DFT results

a 7-layer stack of MoSe2 in AbA BcB CaC AbA BcB CaC AbA stacking, sites lettered from the bottom, anions in capitals by HSE06 on r2SCAN+rVV10 geometries (remark: not checked against measurements) -> fraction of the VBM state localized on layer 6 from the bottom 44 %, fraction of the VBM state localized on layer 7 from the bottom 15 %, CBM at 0.56 of Γ→K vs. vacuum (top surface) -4.122 eV, layer-projected weight of the conduction band minimum (CBM) on layer 1 from the bottom 22 %, layer-projected weight of the conduction band minimum (CBM) on layer 2 from the bottom 38 %, layer-projected weight of the conduction band minimum (CBM) on layer 3 from the bottom 26 %
7-layer WS2 with AbA BcB CaC AbA BcB CaC AbA stacking, stacking sequence read from the bottom up, capital letters denote anions by rev-vdW-DF2 with spin-orbit coupling (remark: not checked against measurements) -> fraction of the VBM state localized on layer 6 from the bottom 44 %, fraction of the VBM state localized on layer 7 from the bottom 16 %, CBM at 0.53 of Γ→K vs. vacuum (top surface) -4.666 eV, layer-projected weight of the conduction band minimum (CBM) on layer 1 from the bottom 32 %, layer-projected weight of the conduction band minimum (CBM) on layer 2 from the bottom 38 %, layer-projected weight of the conduction band minimum (CBM) on layer 3 from the bottom 21 %